Crystal, Symmetry, Method, Cell volume per atom [Å³ per atom]
Al2 Rh1, C2/m, r2SCAN+SOC, 14